Simulation summary

[ωB97M-V//ωB97X-D3(BJ)] gaseous WOBr4, name: tetrabromooxotungsten (remark: not checked against measurements): IE_v = 10.14 eV, IE_ad (rearranged cation structure) = 9.38 eV, vertical electron affinity = 3.86 eV, EA (adiabatic) = 4.04 eV, anion vertical electron detachment energy (VEDE) = 4.18 eV
[r2SCAN] C in Fd-3m, under a constant hydrostatic pressure of 8 GPa, in tension along [100], other stresses relaxed, stress and strain counted from the hydrostatic state: true stress σ at a tensile strain of 45% = 223.0 GPa
[transition-state theory on rev-vdW-DF2//r²SCAN+rVV10] non-crystalline SiO₂ with 4.1 surface OH groups per square nanometer, reaction [C2H3O2]* + Ru(tmm)(CO)3 → [C2H3O2]Ru(tmm)(CO)2* + CO (Ru(tmm)(CO)3 = tricarbonyl(trimethylenemethane)ruthenium) at a full inhibitor layer of acetic acid (bound by AcOH + OH* → C2H3O2* + H2O; 3.4 per nm²), less one molecule per cell,, cell footprint 1.45 nm², gas pressure set to 10 Pa (remark: not checked against measurements; an unconfirmed saddle; one patch of a glass that a learned potential made; the slab has a lower form; with estimated vibrations): decadic logarithm of the rate coefficient in s⁻¹ for reaction out of the adsorbed state at 250 °C = -5.1
[rev-vdW-DF2//r²SCAN+rVV10] non-crystalline TiO₂ with 4.1 surface OH groups per square nanometer, reaction Ru(EtCp)(NC4H4) → RuC11H13N(H)* (in which the surface's O-H bond parts, with what it took from the surface in brackets; Ru(EtCp)(NC4H4) = (ethylcyclopentadienyl)(pyrrolyl)ruthenium), 1.46 nm² surface unit cell (remark: not checked against measurements; one patch of a glass that a learned potential made): ΔE_rxn (separated reactants → adsorbed products) = -1.63 eV
[harmonic transition-state theory on rev-vdW-DF2] elementary step Rh(CF₃C(O)CC(CF₃)O)(CO)₂* → Rh(CO)₂* + CF₃C(O)CC(CF₃)O* over the Rh(111) slab (remark: this method missed its lab check on barriers; the barrier may be far too high, as the path may not begin at the reactant's lowest pose): base-10 logarithm of the forward reaction rate constant in s⁻¹ at 200 °C = 5.9, base-10 logarithm of the forward reaction rate constant in s⁻¹ at 300 °C = 7.3, base-10 logarithm of the forward reaction rate constant in s⁻¹ at 400 °C = 8.3, lg(k_rev/s⁻¹) at 300 °C, site-normalised, unit coverages = 7.6
[transition-state theory on rev-vdW-DF2//r²SCAN+rVV10] Mo(110) surface, no adsorbates or surface termination groups, reaction WCl4* → WCl3* + Cl* (further dissociation; following WCl5 → WCl4* + Cl*; the grafted W is bonded to four Mo of the surface), surface cell area 1.12 nm² (remark: not checked against measurements): decadic logarithm of the kinetic constant for passing over the barrier, k in s⁻¹, at 100 °C = 10.1, decadic logarithm of the kinetic constant for passing over the barrier, k in s⁻¹, at 200 °C = 10.5, decadic logarithm of the kinetic constant for passing over the barrier, k in s⁻¹, at 300 °C = 10.8, decadic logarithm of the kinetic constant for passing over the barrier, k in s⁻¹, at 400 °C = 11.0
[r²SCAN+rVV10] a free-standing (001) film of 6 cation layers cut from monoclinic (P21/c) HfO2, with 3 H2O taken up on each face per 26 Å² cell (remark: not checked against measurements): average Bader charge per cation in cation layer 1 from each surface, both sides averaged = 2.66 e, average Bader charge per cation in cation layer 2 from each surface, both sides averaged = 2.65 e, average Bader charge per cation in cation layer 3 from each surface, both sides averaged = 2.65 e
[r²SCAN+rVV10] Si(111), with one H on each top Si atom, after adsorbing 2.6 HCl per nm², 1.15 nm² cell (remark: a rebuilt layer, which a real surface needn't reach; this method missed its lab check on level shifts): VBM position of the slab on the absolute vacuum scale = -5.35 eV, conduction band minimum of the slab relative to vacuum = -3.93 eV
[r²SCAN ΔSCF] amorphous In-Ga-Zn oxide (In:Ga:Zn = 2:1:1), O atom (neighbours Zn at 1.89 Å (which has 5 O), Zn at 2.06 Å (5 O), In at 2.14 Å (5 O), In at 2.47 Å (5 O); 2.85 Å from the defect) at interstitial H (charge -1; as H on metal; nearest metals In at 1.8 Å, In at 1.9 Å, Ga at 2.8 Å, In at 3.4 Å and Ga at 3.5 Å) (remark: not checked against measurements; a learned potential made the glass; usually not the lowest form at this charge; without the cell's charged background, about 0.2 eV higher per unit of positive charge): O 1s core-level binding energy shift relative to the O average in the defect-free film = -0.86 eV
[LAK on r²SCAN geometries] amorphous In-Ga-Zn-O (In:Ga:Zn = 1:1:2), Ga atom (bonded to 4 O; 2.88 Å from the defect) at interstitial H (charge -1; as H on metal; nearest metals Zn at 1.7 Å, In at 1.9 Å, Ga at 2.9 Å, Zn at 3.4 Å and Zn at 3.5 Å) (remark: such values missed their lab check; a learned potential made the glass; usually not the lowest form at this charge): ⁷¹Ga quadrupolar coupling constant C_Q = -21.3 MHz
[HSE06] monoclinic ZrO2 in P21/c, vacancy of O next to a vacancy of O, charge -1, spin 1/2, on the O site with 4 Zr at a mean 2.21 Å and the O site with 4 Zr at a mean 2.21 Å, about Ci symmetry, nucleus: Zr with 6 O at 2.05 to 2.29 Å, 3.36 Å from the atom with the most spin, mean of 2 alike (remark: not checked against measurements): ⁹¹Zr quadrupole coupling constant CQ = -31.8 MHz, quadrupolar asymmetry parameter ηQ = 0.60
[RPBE] chlorine adatom on a clean copper (110) surface, adsorbate surface density 0.93 × 10¹⁸ m⁻² (remark: the same calculation in r2SCAN+rVV10 missed its lab check): E_slab+ads − E_slab − E_ads,free = -3.28 eV, binding energy relative to ½ Cl₂ (negative = more stable than ½ Cl₂) = -1.98 eV
[r2SCAN] amorphous InGaZnO4 of low density (4.75 g/cm³), O atom (bonded to 2 In and 1 Ga; 3.81 Å from the defect) at an O vacancy holding one H (charge +1; as H on metal; the missing O was bonded to 1 Ga and 2 Zn; nearest metals Ga at 1.8 Å, Zn at 2.1 Å, Zn at 2.8 Å, In at 3.1 Å and Ga at 3.7 Å) (remark: such values missed their lab check; a learned potential made the glass; the sign means little, as η is near 1): ¹⁷O C_Q = -4.16 MHz, ηQ = 0.90
[r²SCAN on r²SCAN+rVV10 geometries] non-crystalline Al₂O₃ carrying 7.2 OH per nm² of surface, intact adsorbed SiH2I2, adsorbed at a surface density of 0.90 × 10¹⁴ per cm² (remark: one small patch, and a learned potential made the glass; the surface is metastable, as it has a lower form; partly dissociated, with a bond stretched by over 18%; a bond of the surface opens): change in the vacuum energy level from the adsorbate-free to the adsorbate-covered surface = 0.54 eV
[ωB97M-V//PBE0-D3(BJ)] gas-phase reaction SiMe3(NC4H8) + H2O → SiMe2(NC4H8)(OH) + CH4, NC4H8: pyrrolidino: molar enthalpy of reaction, Δ_rH_m, at 298 K = -110.4 kJ/mol, G(products) − G(reactants) at 298 K and 1 bar = -108 kJ/mol, G(products) − G(reactants) at 500 K and 1 bar = -106 kJ/mol, G(products) − G(reactants) at 700 K and 1 bar = -104 kJ/mol
[r²SCAN+SOC + a Boltzmann size-effect model] ReTi in Pm-3m, No. 221, single-crystalline, specularity parameter p = 0, average over crystal orientations (remark: not checked against measurements; its bulk resistivity comes from a calculation that missed its lab check): resistivity of a 5 nm wide square wire at 295 K = 19.7 μΩ·cm, resistivity of a 10 nm wide square wire at 295 K = 13.2 μΩ·cm, resistivity of a 20 nm wide square wire at 295 K = 9.89 μΩ·cm, resistivity of a 50 nm wide square wire at 295 K = 7.99 μΩ·cm
[TASK] O vacancy in the vicinity of the a-InGaZnO₄/a-Al₂O₃ interface, 2.0 Å from interface 2 on the amorphous Al₂O₃ side (remark: one site in one model; a metastable level in HSE06; the same calculation in HSE06 missed its lab check): +1/0 trap level above the valence band edge of amorphous InGaZnO₄ = 2.27 eV
[HSE06 on r²SCAN+rVV10 geometries] Hf₀.₅Zr₀.₅O₂:Ca (Pca2₁, 3.12% cation-site substitution, 1.56% of O sites vacant for charge balance), (111) film, biaxial strain ε = -3%, one Zr₁₆Hf₁₅CaO₆₃ quasirandom cell, lowest-lying unconstrained +P to −P path found, 32 f.u.: calculated band gap Eg (at the transition state) = 5.26 eV
[harmonic transition-state theory on optB88-vdW//rev-vdW-DF2] reaction Ru(tmm)(CO)3* → Ru(CH2C(CH)CH2)(CO)3* + H* on Ru(0001) precovered with 3.1 tmm per nm², 1.59 nm² cell, tmm: trimethylenemethane (remark: the same calculation in rev-vdW-DF2 missed its lab check on clean surfaces' barriers; may be too fast, as any rise to the separated fragments isn't counted): base-10 logarithm of the forward reaction rate constant in s⁻¹ at 200 °C = -3.4, base-10 logarithm of the forward reaction rate constant in s⁻¹ at 300 °C = -1.0, base-10 logarithm of the forward reaction rate constant in s⁻¹ at 400 °C = 0.7, log₁₀ of the reaction probability per gas-surface collision at 300 °C, without blocking by the layer = -12.7
[ωB97M-V/SMD//B3LYP-D4] reaction of the silicon oxynitride model cluster SiF₃-OSi(NH₂)₃ with aqueous HF₂⁻ to break the Si–O bond, 3 added explicit waters, c(etchant) = 1 mol/L, along the associative path (remark: this method missed its lab check): E_elec rel. to isolated reactants (TS4, Si-O breaking) = -102.6 kJ/mol, E(adduct INT4) − E(separated reactants) = -120.8 kJ/mol, electronic energy of the fifth transition state relative to the separated reactants (Si-F forms) = -100.0 kJ/mol, electronic energy ΔE of intermediate 5 (adduct) with respect to the free reactants = -159.9 kJ/mol, electronic energy of the sixth transition state relative to the separated reactants (4 H transfers) = -97.9 kJ/mol, electronic energy of the sixth intermediate relative to the separated reactants (adduct) = -124.7 kJ/mol
[r2SCAN] zinc-blende Si₀.₅Ge₀.₅ in F-43m, No. 216, (V_Si + B_Ge) complex, ordered alloy, charge state +1: mean Bader charge per atom for 3 Si atoms lying 2.6 Å from the defect center = 0.76 e, mean Bader charge per atom for 3 Ge atoms lying 3.2 Å from the defect center = -0.28 e, mean Bader charge per atom for 6 Si atoms lying 4.1 Å from the defect center = 0.33 e, mean Bader charge per atom for 3 Ge atoms lying 4.7 Å from the defect center = -0.34 e
[r²SCAN + Boltzmann transport] Pnma Rh2Si(010) under a thin melt-quenched Al2O3 layer, layer areal density 50 atoms/nm², average of 2 samples, 80 Å² in-plane cell (remark: this method missed its lab check on pure metals; a learned potential made the layer; a wider cell would probably scatter more): drift-momentum loss fraction 1 − p on electron scattering (specular = 0) = 0.671, ⟨Δρ·d⟩ per surface, average over current directions, thick film = 15.78 μΩ cm nm, Δρ·d per surface, thick-film limit, I ∥ [100] = 20.84 μΩ cm nm, Δρ·d per surface, thick-film limit, I ∥ [001] = 10.71 μΩ cm nm
[r²SCAN+rVV10] antipolar orthorhombic (Pbca) Hf0.5Zr0.5O2 with Ga on 12.5% of the cation sites and Ta on 12.5% of the cation sites, stress-free, one quasi-random Hf12Zr12Ga4Ta4O64 cell (remark: not checked against measurements): shortest pseudocubic lattice parameter = 4.960 Å, length of the middle pseudocubic axis = 5.027 Å, max(apc, bpc, cpc) = 5.185 Å
[scalar-relativistic CCSD(T)] isolated neutral Cl–Ar atom pair, lowest electronic state found, relative to the separated-atom limit (remark: not checked against measurements): interaction energy at a separation of 1.8 Å = 4.834 eV, interaction energy at a separation of 2 Å = 2.355 eV, interaction energy at a separation of 2.2 Å = 1.111 eV, interaction energy at a separation of 2.4 Å = 0.504 eV, interaction energy at a separation of 2.6 Å = 0.213 eV, interaction energy at a separation of 2.8 Å = 0.075 eV
[PBE0-D3(BJ)//ωB97X-D3(BJ)] appearance of Br⁺ from gaseous TeBr₄ under electron impact (co-products: TeBr₃ + 2 e⁻) (remark: not checked against measurements): thermodynamic threshold energy at 0 K = 13.60 eV
[transition-state theory on ωB97M(2)//PBE0-D3(BJ)] gas-phase reaction ZnCl2 + HF → ZnFCl + HCl (remark: not checked against measurements; the saddle lies below the separated products; the barrier from the reactants' complex may be much higher): base-10 logarithm of the per-molecule reaction rate in s⁻¹ at 200 °C and p(co-reactant) = 100 Pa = 0.0, base-10 logarithm of the per-molecule reaction rate in s⁻¹ at 300 °C and p(co-reactant) = 100 Pa = 0.7, base-10 logarithm of the per-molecule reaction rate in s⁻¹ at 400 °C and p(co-reactant) = 100 Pa = 1.2
[r2SCAN] hcp Ru(0001) / L12 Ni3Si(111) junction, stacking from bottom to top, 13:4 coincidence cell, strain ≤ 0.2%, close-packed rows rotated by 14° from one crystal to the next (remark: an idealized interface): d_int between the lower Ru and the upper Ni₃Si = 2.20 Å, shortest Ru–Si bond across the interface of lower Ru and upper Ni₃Si = 2.39 Å, shortest Ru–Ni bond across the interface of lower Ru and upper Ni₃Si = 2.41 Å
[PBEsol] a 5-atom Ti cluster on bare TiN(111), ending in Ti, lowest flat-lying form (remark: the slab's magnetism may be an artefact): minimum intra-cluster Ti-Ti bond length = 2.70 Å, closest contact with a surface Ti atom = 2.66 Å, Hirshfeld net spin population N↑ − N↓ of the cluster = 1.8 μ_B, metal–support adhesion energy of the whole cluster, with the free cluster held in its adsorbed shape (positive if bound) = 15.82 eV
[TASK] B₂Mo₃ in P4/mbm, No. 127 (remark: not checked against measurements): areal ballistic conductance for transport normal to the (001) plane = 0.791 ×10¹⁵ S/m², areal ballistic conductance for transport normal to the (100) plane = 0.907 ×10¹⁵ S/m², areal ballistic conductance for transport normal to the (110) plane = 0.877 ×10¹⁵ S/m², areal ballistic conductance for transport normal to the (101) plane = 0.791 ×10¹⁵ S/m², areal ballistic conductance for transport normal to the (111) plane = 0.803 ×10¹⁵ S/m², average Sharvin conductance per unit area over all plane orientations = 0.852 ×10¹⁵ S/m²
[PBEsol] wurtzite AlN co-doped with In (4.17% of cation sites) and Lu (4.17% of cation sites), fully relaxed Al₄₄In₂Lu₂N₄₈ supercell, one special quasi-random structure (remark: not checked against measurements): a lattice parameter = 3.155 Å, c lattice parameter = 5.033 Å
[RPBE ΔSCF on r²SCAN+rVV10 geometries] bare NiAl(110) surface, surface Ni atom (bonded to 6 Al and 4 Ni, and to Ge of the adsorbate; 0.1 Å below the adsorbate-free surface's top heavy atom) beside reacted GeCl4 (split into Cl3Ge (on Al and Ni) and Cl (on Al and Ni)), adsorbed at a surface density of 1.08 × 10¹⁴ per cm² (remark: its lab check passed, but had no case like this; other products may be lower): Ni 2p3/2 core-level binding energy (CLBE, Fermi-level reference, aligned to one measured peak) = 853.29 eV, binding energy offset of the nickel 2p3/2 photoemission peak from the substrate's own peak = 0.42 eV
[ωB97M-V//PBE0-D3(BJ)] gas-phase reaction [SnBr2]2 → 2 SnBr2: dissociation enthalpy ΔH at 298 K = 105.8 kJ/mol, G(products) − G(reactants) at 298 K and 1 bar = 54 kJ/mol, G(products) − G(reactants) at 500 K and 1 bar = 15 kJ/mol, G(products) − G(reactants) at 700 K and 1 bar = -24 kJ/mol